Computed values

DFT-PBEsol gives a slab cut parallel to the (010) plane of Ca2Pt2Cd (with a thickness of about 9 Å) a work function of 3.47 eV.
r2SCAN+SOC predicts that a neutral W-on-Mo antisite defect (W(Mo)) (next to 12 Al) in WMo3Cu2Al10 (space group #65) (32-atom simulation cell) has a density of states within about 0.4 eV of the Fermi level of 0.129 states/eV per atom.
HSEsol gives Hf2Ni2BiSb (space group #12) a theoretical band gap of 0.00 eV.
DFT-PBEsol gives lithium titanium pyrophosphate (space group #4) a largest spin moment on one atom of 0.735 μB.
DFT-r2SCAN predicts that SnC5Si2 (space group #82) has a density of 4.750 g/cm³, a mean distance to the nearest neighbour of 1.768 Å, a lattice constant a of 4.349 Å, a lattice constant c of 8.683 Å and a mean distance from C to its 4 nearest neighbours of 1.845 Å.
DFT-HSE06 gives a ScSH(11-20) slab (space group #187) (6.9-Å-thick slab) an ionization energy of 5.85 eV.
r2SCAN+SOC predicts that a neutral C vacancy (site 1 of 3) in HfTi3Mo4C8 (space group P2/m) (32-atom cell) has a density of states within about 0.4 eV of the Fermi level of 0.329 states/eV per atom.
DFT-HSE06 gives a (10-11) film of Cr8Ru5 (about 8 Å thick) a work function of 4.51 eV.
r2SCAN+SOC gives a Pt-for-Ir substitution (Pt(Ir)) in CaZrIr4Si4 (space group #123) (1 out of 12) a density of states within about 0.4 eV of the Fermi level of 0.287 states/eV per atom.
DFT-HSE06 predicts that Cd5Zn2STe6 (space group #1) has a theoretical widest gap near the Fermi level of 1.562 eV and a theoretical gap between filled and empty levels of 1.562 eV.
DFT-PBEsol predicts that a neutral Mo vacancy (site 2 of 3) in VMo3Ga2C2 (space group P3m1) (32-atom cell) (remark: doubtful: the average over energy may be far from the value at the Fermi level itself, and can even change the other way) has a density of states within about 0.4 eV of the Fermi level of 0.566 states/eV per atom.
DFT-r2SCAN gives a neutral Al vacancy in Pt3AgCu2Al2 (space group Pmmm) (32-atom cell, from the pure elements) a formation energy of 2.08 eV.